First-principles data

LAK on r2SCAN geometries predicts that an O atom (bonded to 2 In, 1 Ga and 1 Zn; 3.86 Å from the defect) at interstitial H (charge +1; as a hydroxyl; nearest metals Ga at 2.4 Å, Zn at 2.4 Å, In at 3.1 Å, Ga at 3.3 Å and Ga at 3.3 Å) in amorphous InGaZnO4 of low density (5.24 g/cm³) (remark: such values missed their lab check; a learned potential made the glass; the sign means little, as η is near 1) has a NQCC C_Q for ¹⁷O of -2.13 MHz.